Computed values

The (010) surface of La2RuFeSi4 [Amm2] (10.5 Å film) was studied in r²SCAN (remark: doubtful), where its magnetic moment per atom equals 0.19 Bohr magnetons per atom.
Within SG4, the LaRu2GeP (100) surface [I4mm] (film thickness 8.3 Å) is found to have a work function of 3.94 eV.
The neutral point defect Va_Fe in YFe2BSi [I4mm] (25-atom host supercell, chemical potentials taken from the elemental phases) was studied in HSE (remark: doubtful: it includes the strain energy of another functional's geometry), where its formation enthalpy equals 2.50 eV.
Within r2SCAN+rVV10, the point defect Pb_Li in h-lithium manganese borate (1 of 6 replaced) (remark: not the ground state) is found to have a substitution energy E_sub of 5.37 eV.
Within GGA-PBEsol, the La3IrNi2Sn3 (10-10) surface [P-62m] (film thickness 19.2 Å) is found to have an E_surf of 1.21 J m⁻².
A neutral F interstitial in Ge5Si2C [Pm] (32-atom cell, from the pure elements) was studied in LDA (remark: doubtful: it includes the strain energy of another functional's geometry), where its formation enthalpy equals -2.27 eV.
Within GGA-PBEsol, the Nb5Mo4Fe (110) surface [P4/mmm] (film thickness 9.0 Å) is found to have an E_surf of 2.74 J m⁻².
Within optPBE-vdW, the point defect In_Y (site 1 of 2) in Y6SiS5 [C2/m] (1 of 18 replaced) is found to have a DOS within ~0.4 eV of E_F of 0.353 states/eV per atom.
Within r2SCAN+SOC, the neutral point defect In_Ga (next to 4 Sb) in In3Ga3AsSb5 [Cm] (36-atom host supercell, chemical potentials taken from the elemental phases) (remark: doubtful: it includes the strain energy of another functional's geometry) is found to have a formation enthalpy of -0.11 eV.
Within r²SCAN, TiAu5Zn4 [P4/mmm] is found to have a ρ_calc of 13.49 g/cm³, an average nearest-neighbor distance of 2.740 Å and an average distance from Ti to its 14 nearest neighbors of 2.987 Å.
Within r²SCAN, the neutral point defect Mg_Zn (site 3 of 5) in MgZn5S5Se [Cm] (36-atom host supercell, chemical potentials taken from the elemental phases) is found to have a formation enthalpy of -1.23 eV.
CrPdPt2 [P4/mmm] was studied in GGA-PBEsol, where its DOS within ~0.4 eV of E_F equals 1.130 states/eV per atom, its spin polarisation of the electronic states near the Fermi level equals 56.77 %, its highest spin moment of any atom equals 2.644 Bohr magnetons, its MAE per atom (> 0 for easy axis) equals -0.981 meV atom⁻¹, its magneto-crystalline anisotropy energy (MAE) per volume (positive values favour an easy axis) equals -11.02 MJ/m³ and its M_orb for the most magnetic atomic species equals 0.055 Bohr magnetons.
the BaWFeP2 (100) surface [I-4m2] (film thickness 3.8 Å) was studied in vdW-DF2, where its ionization energy equals 4.50 eV.
A neutral Al vacancy (site 1 of 2) in Sc2GaAl2N5 [R3m] (40-atom cell) was studied in HSEsol (remark: doubtful), where its net magnetic moment of the simulation cell (spin only) equals 0.499 Bohr magnetons and its highest spin moment of any atom equals 0.375 Bohr magnetons.
Within optB88-vdW, the Cd2HgTe3 (010) surface [Cc] (film thickness 20.7 Å) is found to have an electron affinity (EA) of 4.60 eV.
The point defect Al_Ga (12-fold site) in Zr3IrGa5 [P31m] (1 of 15 replaced) was studied in GGA-PBEsol, where its DOS within ~0.4 eV of E_F equals 0.436 states/eV per atom.